{"formula": "As impurity at the Σ9 (114)[1-10] symmetric tilt grain boundary in body-centered cubic Mo", "case": "on the Mo site under the strongest compression, 1 solute/0.84 nm²", "xc": "DFT-r2SCAN", "remark": "this method missed its lab check", "solute binding energy relative to a substitutional site in bulk Mo, negative if bound [eV]": -1.60}
{"formula": "germanium at the coincidence-lattice interface of molybdenum (110) with the titanium-terminated (111) face of TiN", "case": "solute occupying the most open Mo site, one per 0.98 nm², surface cells matched 14:13, rotated by 0.8°, TiN strained 0.2% and -2.7%", "xc": "DFT-r2SCAN", "remark": "not checked against measurements; an idealized interface, with no sites tried inside the TiN", "solute binding energy relative to a substitutional site in bulk Mo, negative if bound [eV]": -0.51}
{"formula": "Mn at the Mo(110)/TaN(0001) coincidence interface with N-terminated WC-type TaN", "case": "solute occupying the most open Mo site, one per 1.05 nm², surface cells matched 15:14, rotated by 0.4°, TaN strained 1.4% and -0.7%", "xc": "DFT-r2SCAN", "remark": "not checked against measurements; an idealized interface, with no sites tried inside the TaN", "solute binding energy relative to a substitutional site in bulk Mo, negative if bound [eV]": -0.02}